{"formula": "wurtzite aluminum nitride", "sg": "P6_3mc", "case": "(Va_Al–Y_Al) defect complex, charge -2, spin 1/2, about Cs symmetry, nucleus: Al with 4 N at 1.86 to 1.92 Å, 1.86 Å from the atom with the most spin, mean of 2 alike", "xc": "HSE", "remark": "the isotropic part lacks core polarization", "isotropic ²⁷Al HFCC [MHz]": -28.3, "²⁷Al anisotropic hyperfine constant b (A∥ = a + 2b) [MHz]": 0.85}
{"formula": "corundum (alumina)", "case": "(Zr_Al–Cl_O) defect complex, charge 0, spin 1, about C1 symmetry, nucleus: Al with 6 O at 1.82 to 2.00 Å, 3.72 Å from the atom with the most spin", "xc": "r2SCAN on HSE06 geometries", "remark": "the ground state is unsure; the isotropic part lacks core polarization", "isotropic ²⁷Al HFCC [MHz]": 11.7, "²⁷Al anisotropic hyperfine constant b (A∥ = a + 2b) [MHz]": 0.59}
{"formula": "tetragonal strontium titanate", "sg": "I4/mcm", "case": "(H_i–Al_Ti) defect complex, charge +1, spin 1/2, about C1 symmetry, nucleus: Al with 6 O at 1.85 to 2.06 Å and 1 H at 2.06 Å, part of the defect, 1.89 Å from the atom with the most spin", "xc": "PBEsol on HSE06 geometries", "remark": "some of the distortion may be the host's own; the isotropic part lacks core polarization", "isotropic ²⁷Al HFCC [MHz]": -19.0, "²⁷Al anisotropic hyperfine constant b (A∥ = a + 2b) [MHz]": -0.62}
{"formula": "Si2N2O", "sg": "Cmc21", "case": "Al on Si's site next to B on Si's site, charge +1, spin 3/2, about C1 symmetry, nucleus: Al with 1 O at 1.67 Å and 3 N at 1.79 to 1.90 Å, part of the defect, 1.89 Å from the atom with the most spin", "xc": "PBEsol on HSE06 geometries", "remark": "the isotropic part lacks core polarization", "isotropic ²⁷Al HFCC [MHz]": -12.5, "²⁷Al anisotropic hyperfine constant b (A∥ = a + 2b) [MHz]": 0.23}